BEEF-vdW run on BeMgZn2Te4 in P-42m, no. 111 finished: me* = 0.14 mₑ
GGA-PBEsol run on Na2H2I3Br in Fmm2, no. 42 finished: me* = 0.27 mₑ
r²SCAN run on ScCu2AlO4 in P-3m1, no. 164 finished: me* = 0.63 mₑ
optB88-vdW run on ZnSiSb2 in I-42d, no. 122 (remark: doubtful: the gap is so narrow that the bands may be inverted) finished: me* = 0.02 mₑ
GGA-PBEsol run on Ba3PtO4 in I4/mmm, no. 139 (remark: doubtful) finished: me* = 0.49 mₑ
WC run on ZrGeO4 in Cmmm, no. 65 finished: me* = 0.38 mₑ
TASK run on Ga6As5Sb in P3m1, no. 156 finished: me* = 0.07 mₑ
GGA-PBEsol run on CoSnCl4F2 in P-1 (remark: doubtful: the gap is so narrow that the bands may be inverted) finished: me* = 4.91 mₑ
HSE06 run on BaCaBiAsO6 in R3, no. 146 finished: me* = 0.40 mₑ
BLYP run on TlScTe2 in R3m, no. 160 finished: me* = 0.59 mₑ
r²SCAN run on Ba2ZrPtO6 in Fm-3m, no. 225 (remark: doubtful) finished: me* = 0.42 mₑ
r²SCAN run on CaLi4P2 in R-3m, no. 166 finished: me* = 0.45 mₑ
GGA-PBEsol run on Ag2GaBTe4 in I-4, no. 82 finished: me* = 0.08 mₑ
r²SCAN run on BiGaWO6 in P312, no. 149 finished: me* = 0.73 mₑ
r²SCAN run on KBaSeBr in P4/mmm, no. 123 finished: me* = 0.47 mₑ
r²SCAN run on Mg2CdZnO4 in R3m, no. 160 finished: me* = 0.30 mₑ
r²SCAN run on PbReF6 in R-3, no. 148 (remark: doubtful: it relaxed to a cell whose proportions differ from the given one's by over 8%) finished: me* = 2.50 mₑ
BLYP run on Cs2CaCd2Te4 in C2/m, no. 12 finished: me* = 0.40 mₑ
r²SCAN run on Cs6OTeS in P3m1, no. 156 finished: me* = 0.41 mₑ
vdW-DF2 run on BaSbO3 in P-1, no. 2 (remark: doubtful) finished: me* = 0.28 mₑ
GGA-PBEsol run on Cu3TaSe3Te in R3m, no. 160 finished: me* = 1.04 mₑ
GGA-PBEsol run on Na3YO3 in Pm-3m, no. 221 finished: me* = 0.37 mₑ
r²SCAN run on LuBiO4 in C2/c finished: me* = 0.29 mₑ
optPBE-vdW run on Ba2ScBiO6 in R-3, no. 148 finished: me* = 0.55 mₑ